First-principles data

Task: estimate the r2SCAN result for orthorhombic Sc4CBiPb (Cmcm).
Answer: average distance d_avg from Bi to the 9 nearest atoms 3.156 angstrom

Task: estimate the r2SCAN result for monoclinic Nb3CoBi (P21/m).
Answer: average distance d_avg from Bi to the 9 nearest atoms 3.007 angstrom